| formula | space group | functional | remark | energy of mixing from CsLiCu2Br4 and CsLiAg2Br4 in the I222 structure [meV/atom] |
|---|---|---|---|---|
| AgCuLiCsBr$_4$ | C2 | r2SCAN+D3(BJ) | doubtful: it includes the strain energy of another functional's geometry | 2.158 |